{"formula": "Ru4RhAl5", "sg": "#123", "xc": "r²SCAN", "imaginary part of the dielectric constant due to interband transitions at 0.5 eV": 41, "imaginary part of the dielectric constant due to interband transitions at 0.75 eV": 11, "imaginary part of the dielectric constant due to interband transitions at 1 eV": 6.7, "imaginary part of the dielectric constant due to interband transitions at 1.25 eV": 5.8, "imaginary part of the dielectric constant due to interband transitions at 1.5 eV": 5.0, "imaginary part of the dielectric constant due to interband transitions at 2 eV": 5.0}